CuNiO₂(1 0 0) [C2/m], 7.2-Å-thick slab / r2SCAN meta-GGA (remark: doubtful) / average nearest-neighbor distance ⟨d_NN⟩: 1.979 Å / geometric slab thickness excluding atomic radii: 5.299 Å / min. internuclear distance: 1.960 Å
Rh₂CoAl, (112̄0)-oriented film, ca. 8 Å thick, outermost aluminum exchanged for nickel / DFT (PBEsol) / vacuum work function: 4.64 eV
Zr2Ta2Rh [I4/mmm], (110) surface, 4.7 Å film / r2SCAN meta-GGA / vacuum work function: 4.15 eV
Sc2CoSiGe [C2/m] / MACE-MPA-0 (machine-learned potential) / enthalpy of formation: -0.84 eV/atom